crystal & space group & system & theory & remark & result \\
\hline
TiLaSi & P4/nmm & - & DFT-PBEsol & - & lowest optical phonon frequency at Γ (imaginary shown as negative) 80.04 cm^-1 \\
Y$_{4}$O & Pm$\bar{3}$m & - & hybrid DFT (HSE06) & without LO-TO splitting & highest phonon wavenumber at q = 0 (without LO–TO splitting) 234 cm^-1 \\
ZnCr$_{2}$ & I4/mmm & - & hybrid DFT (HSE06) & not the ground state; doubtful; without LO-TO splitting & highest phonon wavenumber at q = 0 (without LO–TO splitting) 335 cm^-1 \\
GaIn$_{4}$PSb$_{4}$ & R3m & - & PET-OMAD-S (machine-learned potential) & - & volume per atom 31 A^3/atom \\
TiIrBi & F-43m & - & WC & - & conduction-band effective mass 0.18 mₑ \\
AlAuCaSr & Amm2 & - & DFT (r2SCAN) & - & DOS within ~0.2 eV of E$_{F}$ 0.805 states/eV per atom; average electron speed at the Fermi level 4.344 10⁵ m/s; direction-averaged Drude plasma frequency 4.309 eV; direction-averaged ρλ 14.13 10⁻¹⁶ Ω m² \\
tantalum monoxide & P4/nmm & - & DFT-PBEsol & - & ρ 14.50 g/cm^3; nearest-neighbor distance averaged over all atoms 2.183 Å; a-axis lattice constant 2.845 Å; c 5.571 Å; mean Ta-site bond distance (CN = 6) 2.325 Å \\
RhAgCaH$_{6}$ & F$\bar{4}$3m & +0.75% uniaxial strain along [001] & DFT (LDA) & - & calculated minimum direct band gap 3.001 eV \\
BAl$_{6}$Sb$_{6}$As & R3m & - & hybrid DFT (HSE06) & - & calculated E$_{gap}$ 0.3 eV \\
Ga$_{2}$AlInTeSe$_{3}$ & Cm & - & rVV10 & doubtful: the gap is so narrow that the bands may be inverted & hole eff. mass (directional harmonic avg.) 0.190 mₑ \\
LaRh2Si2N & I4/mmm & +3% biaxial strain in the (100) plane & OFR2 & - & volume per atom 16 A^3/atom \\
HfTi$_{2}$CN$_{2}$ & Imm2 & on the lattice of Ti2NbCN2 & DFT (r2SCAN) & - & nearest-neighbor distance averaged over all atoms 2.122 Å; mean Hf-site bond distance (CN = 6) 2.191 Å \\